antiperovskite Na$_{3}$SeH
functional: rVV10
incompressibility: 29 GPa

Sc2LiAgSe4 in Ima2
functional: PET-OMat-S (machine-learned potential)
incompressibility: 55 GPa

monoclinic Cs$_{2}$NH$_{5}$ in Cm, monoclinic
functional: GGA-PBEsol
incompressibility: 10 GPa

tetragonal MgPt$_{5}$Zn$_{4}$ in P4/mmm, tetragonal
functional: SevenNet-0 (machine-learned potential)
incompressibility: 168 GPa

Ni2Al in Pnma
functional: GGA-PBEsol
incompressibility: 190 GPa

monoclinic LaY$_{5}$Ir$_{2}$O$_{14}$ in C2/m, monoclinic
functional: SevenNet-0 (machine-learned potential)
incompressibility: 140 GPa

tetragonal Fe$_{6}$GaSi in P4/mmm, tetragonal
functional: PET-OMat-S (machine-learned potential)
incompressibility: 152 GPa

tetragonal Mn$_{4}$Co$_{3}$Ni in P4/mmm, tetragonal
functional: MACE-MPA-0 (machine-learned potential)
incompressibility: 170 GPa

hexagonal Ti$_{3}$In$_{3}$Al$_{2}$ in P$\bar{6}$2m, hexagonal
functional: GGA-PBEsol
incompressibility: 100 GPa

hexagonal LaRhP in P6$_{3}$/mmc, hexagonal
functional: PET-OMat-S (machine-learned potential)
incompressibility: 112 GPa

Ti2Co3Ir3 in R-3m
functional: HSE06
incompressibility: 281 GPa

monoclinic Cr$_{2}$AsPS$_{8}$ in Cm, monoclinic
functional: rVV10
incompressibility: 34 GPa